* tetragonal PbGd₂O₂ (space group I4/mmm, No. 139): DFT-r2SCAN modulus of rigidity (G) 33 GPa, E 85 GPa
* antiperovskite Mn3NiN (space group Pm-3m): DFT-r2SCAN modulus of rigidity (G) 85 GPa, E 212 GPa